DFT-r2SCAN gives the (001) surface of BaIrP (space group Cmce) (7.7 Å film) an electron affinity of 3.78 eV.

HSE03 gives the Ag3PTe4(100) surface (space group Pmn2_1) (d_slab = 17.3 Å) an electron affinity of 3.67 eV.

DFT-r2SCAN gives a film, in (100) orientation, of Rb2CdF2Cl2 (film thickness ~9 Å, plane indexed on the ordered lattice, Hg replacing the outermost Cd atoms) an electron affinity of 2.47 eV.

HISS predicts that the KScSe2(11-20) surface (space group R-3m) (d_slab = 5.9 Å) has an electron affinity of 2.43 eV.